DFT (PBE) predicts that ordered Mg0.5Zn0.5O(100) in Cmmm (15.7 Å film) has a mean distance to the nearest neighbour of 1.943 Å, a distance between the film's outermost nuclei of 14.73 Å and a shortest distance between two atoms of 1.911 Å.

DFT (PBEsol) predicts that the (010) surface of Ga3P2As in Cm (17.5 Å film) has a mean distance to the nearest neighbour of 2.360 Å, a distance between the film's outermost nuclei of 16.25 Å and a shortest distance between two atoms of 2.317 Å.

DFT (PBEsol) predicts that TaZrC2(110) in P4/mmm (9.1 Å film) has a mean distance to the nearest neighbour of 2.199 Å, a distance between the film's outermost nuclei of 6.903 Å and a shortest distance between two atoms of 2.063 Å.

DFT (r2SCAN) predicts that NbTiZrN3(010) in Imm2 (6.6 Å film) has a mean distance to the nearest neighbour of 2.122 Å, a distance between the film's outermost nuclei of 4.619 Å and a shortest distance between two atoms of 2.013 Å.